Task: estimate the r2SCAN meta-GGA result for the (V_N–Ti_Si) defect complex in β-trisilicon tetranitride in P6₃/m (charge +1, on the N site with 3 Si at 1.73 Å) (remark: the vacancy's electrons may be shared out unevenly).
Answer: q_Bader(N) averaged over 2 atoms 3.1 Å from the defect center -2.30 e, q_Bader(Si) averaged over 2 atoms 3.1 Å from the defect center 3.09 e, q_Bader(N) averaged over 2 atoms 3.4 Å from the defect center -2.30 e and q_Bader(N) for one atom 3.6 Å from the defect center -2.30 e

Task: estimate the r²SCAN on r²SCAN+rVV10 geometries result for an N atom (in C9H24HfN3; bonded to 2 C and Hf; one of 3 alike) of the adsorbed product of the step Si-H* + Hf(NEtMe)4 → Si-Hf(NEtMe)3* + HNEtMe on Si(111) surface with each outermost Si atom capped by one H atom (coverage 0.87 per nm²) (remark: the product may have lower forms).
Answer: Bader effective charge of nitrogen in the ground state -1.30 e, Bader charge of N with the core hole (hole charge included) -1.19 e and Bader electron gain ΔN of the adsorbate in response to core ionization (overestimates the transferred charge) 0.20

Q: What does r²SCAN on r²SCAN+rVV10 geometries give for a surface N atom (bonded to 3 Ga, and to Si of the adsorbate; 0.2 Å above the adsorbate-free surface's top heavy atom) beside reacted SiMe3(NMe2) (split into C4H12NSi (on Ga and N) and CH3 (on Ga)) on bare, unpassivated (101̄0) GaN (coverage 1.01 per nm²) (remark: other products may be lower)?
A: The Bader effective charge of nitrogen in the ground state is -1.87 e and the Bader charge of N with the core hole (hole charge included) is -1.50 e.

Task: estimate the r²SCAN on r²SCAN+rVV10 geometries result for an N atom (in C5H9N2, which has no bond to the surface; bonded to 3 C; one of 2 alike) of reacted 1,3-dimethylimidazol-2-ylidene (turned into C5H9N2 (with H from the slab, with no bond to the surface)) on Ru(0001) with 1 ML of H in fcc sites (coverage 0.99 per nm²) (remark: other products may be lower; a charge-transfer final state, so the main line may lie higher).
Answer: Bader charge of N with the core hole (hole charge included) -1.22 e and Bader electron gain ΔN of the adsorbate in response to core ionization (overestimates the transferred charge) 0.89

Task: estimate the r²SCAN on r²SCAN+rVV10 geometries result for an N atom (bonded to 2 C and Ta; one of 3 alike) of intact adsorbed Ta(NMe2)5 on bare amorphous InGaZnO₄ substrate (coverage 0.86 per nm²) (remark: one small patch, and a learned potential made the glass; partly dissociated, with a bond stretched by over 18%; at best metastable, as a reacted form is lower; a bond of the surface opens).
Answer: Bader effective charge of nitrogen in the ground state -1.25 e, Bader charge of N with the core hole (hole charge included) -1.19 e, Bader electron gain ΔN of the adsorbate in response to core ionization (overestimates the transferred charge) 0.21 and spread of initial-state N 1s binding-energy shifts over like sites (maximum minus minimum) 0.29 eV

Task: estimate the r²SCAN on r²SCAN+rVV10 geometries result for an N atom (in C10H31N5Ta; bonded to H, 2 C and Ta; donating an H bond to O) of reacted Ta(NMe2)5 (turned into C10H31N5Ta (with H from the slab, on O)) on Al₂O₃ (amorphous, 7.2 surface OH per nm²) (coverage 0.45 per nm²) (remark: one small patch, and a learned potential made the glass; the surface is metastable, as it has a lower form; other products may be lower).
Answer: Bader effective charge of nitrogen in the ground state -1.23 e, Bader charge of N with the core hole (hole charge included) -1.23 e and Bader electron gain ΔN of the adsorbate in response to core ionization (overestimates the transferred charge) 0.10

Q: What does r²SCAN on r²SCAN+rVV10 geometries give for an N atom (in C4H12NO3Si; bonded to 2 C and Si; accepting an H bond from O) of the adsorbed product of the step O-SiMe2(NMe2)* + O3 → O-SiMe2(NMeCH2-OOOH)* (earlier: SiMe2(NMe2)2 binds at O-H and loses NMe2 as HNMe2) on (101) surface of α-cristobalite SiO₂ with a single-silanol density of 4.9 nm⁻² (coverage 0.61 per nm²) (remark: the product may have lower forms)?
A: The Bader effective charge of nitrogen in the ground state is -1.47 e, the Bader charge of N with the core hole (hole charge included) is -1.30 e and the Bader electron gain ΔN of the adsorbate in response to core ionization (overestimates the transferred charge) is 0.13.

Q: What does r²SCAN on r²SCAN+rVV10 geometries give for a surface N atom (bonded to 6 Ti; 1.1 Å below the surface's top heavy atom; one of 12 alike) of bare TiN(111), ending in Ti?
A: The Bader effective charge of nitrogen in the ground state is -1.89 e and the Bader charge of N with the core hole (hole charge included) is -1.55 e.

Q: What does r2SCAN meta-GGA give for the (Gaᵢ–N_O) defect complex in beta-gallium sesquioxide in C2/m (charge +2, on the Ga site with 4 O at 1.84 to 1.87 Å and the O site with 3 Ga at 1.84 to 1.94 Å, atom: N with 4 Ga at 1.81 to 1.98 Å, part of the defect)?
A: The ground-state partial charge on nitrogen from Bader analysis is -1.56 e.

Q: What does r²SCAN on r²SCAN+rVV10 geometries give for a surface N atom (bonded to 3 Al, and to Al of the adsorbate; 1.7 Å below the adsorbate-free surface's top heavy atom) beside the adsorbed product of the step N-H* + AlCl3 → N-AlCl2* + HCl on AlN(101̄0) surface with every topmost Al capped by one NH₂ and every topmost N by one H (coverage 1.08 per nm²) (remark: the product may have lower forms)?
A: The Bader effective charge of nitrogen in the ground state is -2.40 e and the Bader charge of N with the core hole (hole charge included) is -1.78 e.

Q: What does r²SCAN on r²SCAN+rVV10 geometries give for an N atom (bonded to 2 C and Si, and to Ti of the surface) of intact adsorbed SiMe3(NMe2) on hydroxylated anatase TiO2(001), with 4.7 terminal OH per nm² (coverage 0.78 per nm²) (remark: the real surface's full reconstruction is left out; at best metastable, as a reacted form is lower)?
A: The Bader effective charge of nitrogen in the ground state is -1.47 e, the Bader charge of N with the core hole (hole charge included) is -1.31 e and the Bader electron gain ΔN of the adsorbate in response to core ionization (overestimates the transferred charge) is 0.19.

Q: What does r²SCAN on r²SCAN+rVV10 geometries give for an N atom (bonded to 2 C and Ta, and to Mo of the surface; one of 3 alike) of intact adsorbed Ta(NMe2)5 on bare Mo(110) (coverage 0.89 per nm²) (remark: partly dissociated, with a bond stretched by over 18%; at best metastable, as a reacted form is lower)?
A: The Bader effective charge of nitrogen in the ground state is -1.26 e, the Bader charge of N with the core hole (hole charge included) is -1.21 e, the Bader electron gain ΔN of the adsorbate in response to core ionization (overestimates the transferred charge) is 0.69 and the spread of initial-state N 1s binding-energy shifts over like sites (maximum minus minimum) is 0.09 eV.

Q: What does r2SCAN meta-GGA give for the (V_O–Al_Si) defect complex in sinoite (disilicon dinitride oxide) (charge +1) (remark: the vacancy's electrons may be shared out unevenly)?
A: The q_Bader(N) for one atom 3.4 Å from the defect center is -2.31 e, the q_Bader(Si) for one atom 3.5 Å from the defect center is 3.12 e, the q_Bader(N) averaged over 2 atoms 3.5 Å from the defect center is -2.28 e, the q_Bader(N) for one atom 3.8 Å from the defect center is -2.28 e, the q_Bader(Si) for one atom 3.9 Å from the defect center is 3.13 e and the q_Bader(Si) averaged over 2 atoms 4.7 Å from the defect center is 3.13 e.

Q: What does r²SCAN on r²SCAN+rVV10 geometries give for an N atom (bonded to O and N, and to Si and Ti of the surface) of intact adsorbed N2O on bare C54-TiSi2(001) (coverage 0.64 per nm²) (remark: the thin slab distorts; the surface is metastable, as it has a lower form; at best metastable, as a reacted form is lower)?
A: The Bader effective charge of nitrogen in the ground state is -0.63 e, the Bader charge of N with the core hole (hole charge included) is -0.68 e and the Bader electron gain ΔN of the adsorbate in response to core ionization (overestimates the transferred charge) is 0.69.

Task: estimate the r2SCAN meta-GGA result for C_B in boron nitride (BN) in F4̄3m (charge -1).
Answer: q_Bader(N) averaged over 3 atoms 1.5 Å from the defect center -1.84 e, q_Bader(B) for one atom 1.6 Å from the defect center 2.11 e, q_Bader(B) averaged over 2 atoms 2.2 Å from the defect center 2.20 e, q_Bader(N) for one atom 2.4 Å from the defect center -2.19 e, q_Bader(N) averaged over 3 atoms 2.5 Å from the defect center -2.21 e and q_Bader(B) averaged over 4 atoms 2.6 Å from the defect center 2.20 e

Task: estimate the r2SCAN meta-GGA result for the N–N interstitial–interstitial complex in copper dialuminide (CuAl₂) in I4/mcm (θ phase structure, 96-site supercell, 4.37 Å apart, sharing no host neighbours, each N beside 4 Al) (remark: leaves out electrons at density maxima between the atoms).
Answer: Bader charge on N -2.42 e